Computed values

compound & space group & theory & V/N [Å³ per atom] \\
\hline
RaAgSF & P4/nmm & DFT-r2SCAN & 22.4 \\